Calculations on orthorhombic Al$_3$B$_5$N$_8$ in Pmm2 (at 6 GPa) with DFT-LDA yield a computed smallest direct gap of 2.882 eV.
Calculations on orthorhombic Fe$_2$SeTe in Pmmn ([001] axis strained uniaxially by -2.4%) with DFT (PBE) yield a computed band gap of 0.00 eV.
With DFT (PBEsol), we obtain for cubic InCu in Pm$\bar{3}$m a volume of 16.7 Å³ per atom.
Calculations on a 2D sheet of ScSbSe$_2$Te (biaxial strain ε$_∥$ = +2%) with WC yield a lowest optical phonon at the zone centre (negative if imaginary) of 53.86 cm⁻¹.